Q: What does DFT (r2SCAN) give for BaGa4O7 (P63/m)?
A: The electron effective mass in the lightest direction is 0.31 m_e, the m*e along the heaviest axis is 0.35 m_e, the energy of the next band above the CBM at the same k-point, relative to the CBM is 1.34 eV, the smallest vertical gap to the next band up among states near the conduction band edge is 0.97 eV, the energy of the lowest opposite-spin conduction state above the conduction band minimum is 0.00 eV and the lowest hole effective mass in any crystal direction is 1.85 m_e.

Task: estimate the r2SCAN+U result for Mg4CoV3P16O48 (P-1) (remark: or more).
Answer: electron effective mass in the lightest direction 50.00 m_e, m*e along the heaviest axis 50 m_e, largest principal effective mass of holes 50 m_e and magnitude of the exchange splitting of the valence band edge 3 eV

Q: What does DFT (r2SCAN) give for Mg11ZnP4N4 (P1)?
A: The electron effective mass in the lightest direction is 0.29 m_e, the m*e along the heaviest axis is 0.34 m_e, the energy of the next band above the CBM at the same k-point, relative to the CBM is 0.45 eV, the smallest vertical gap to the next band up among states near the conduction band edge is 0.08 eV, the energy of the lowest opposite-spin conduction state above the conduction band minimum is 0.00 eV and the lowest hole effective mass in any crystal direction is 0.28 m_e.

Task: estimate the DFT (r2SCAN) result for Sn12Ge11TeO48 (P2/m).
Answer: electron effective mass in the lightest direction 0.34 m_e, m*e along the heaviest axis 2.22 m_e, energy of the next band above the CBM at the same k-point, relative to the CBM 1.28 eV, smallest vertical gap to the next band up among states near the conduction band edge 0.80 eV, energy of the lowest opposite-spin conduction state above the conduction band minimum 0.00 eV and lowest hole effective mass in any crystal direction 1.14 m_e

Q: What does DFT (r2SCAN) give for ZnBeS2 (Pmn21)?
A: The electron effective mass in the lightest direction is 0.26 m_e, the m*e along the heaviest axis is 0.90 m_e, the energy of the next band above the CBM at the same k-point, relative to the CBM is 0.61 eV, the smallest vertical gap to the next band up among states near the conduction band edge is 0.61 eV, the energy of the lowest opposite-spin conduction state above the conduction band minimum is 0.00 eV and the lowest hole effective mass in any crystal direction is 0.30 m_e.